Within DFT-r2SCAN, Pt at the (11-22)[1-100] symmetric tilt grain boundary in hcp Ru (substituting for Ru 1.2 Å from the boundary plane, one solute atom per 0.95 nm²) (remark: this method missed its lab check) is found to have an E_seg relative to a substitutional site in bulk Ru (negative if bound) of -0.07 eV.

Within DFT-r2SCAN, Ti at the coincidence interface of Ru(0001) with β-Si₃N₄(0001) (Ru-site substitutional solute 1.1 Å off the interface plane, 1 solute per 1.58 nm², 25:3 surface-cell ratio, 30° in-plane rotation, Si₃N₄ under 2.6% and 2.6% strain) (remark: not checked against measurements; an idealized interface, with no sites tried inside the Si3N4) is found to have an E_seg relative to a substitutional site in bulk Ru (negative if bound) of -0.41 eV.

Within DFT-PBEsol, Mn at the coincidence interface of Ru(0001) with N-terminated wurtzite AlN(000-1) (one solute atom per 0.76 nm², matched at 4:3 surface cells, rotated by 30°, AlN strained by 0.5% and 0.5%) (remark: not checked against measurements; an idealized interface, with no sites tried inside the AlN) is found to have a min E_seg vs. substitutional solute in bulk Ru (E_seg < 0: segregation favored) of -0.34 eV.

Within DFT-PBEsol, Ni at the coincidence interface of Ru(0001) with Ta-terminated WC-type TaN(0001) (one solute atom per 1.01 nm², matched at 16:13 surface cells, rotated by 13.9°, TaN strained by 2.2% and 2.2%) (remark: not checked against measurements; an idealized interface, with no sites tried inside the TaN) is found to have a min E_seg vs. substitutional solute in bulk Ru (E_seg < 0: segregation favored) of -0.72 eV.

interfacial Ag at coincident Ru(0001)/3C-SiC(111) (Si-terminated) (1 solute per 0.76 nm², 4:3 surface unit cell match, twist angle 30°, SiC strain 1.4% and 1.4%) was studied in RPBE (remark: not checked against measurements; an idealized interface, with no sites tried inside the SiC), where its min E_seg vs. substitutional solute in bulk Ru (E_seg < 0: segregation favored) equals -1.00 eV.

Cl at the coincidence interface of Ru(0001) with two sheets of graphene (one solute atom per 0.82 nm², matched at 13:16 surface cells, rotated by 13.9°, graphene strained by -1% and -1%) was studied in r²SCAN+rVV10 (remark: not checked against measurements; an idealized interface, with no sites tried inside the graphene), where its min E_seg vs. substitutional solute in bulk Ru (E_seg < 0: segregation favored) equals -3.10 eV.